Simulation summary

## AlF4 (100) (space group I41/amd)
r2SCAN results
remark: may be polar
surface formation energy: 0.90 J m⁻²